First-principles data

TaTi₃C₂N₂ in R3̄m / SevenNet-l3i5 (machine-learned potential) / lowest zone-center optical phonon frequency (negative if imaginary) 114.9 cm-1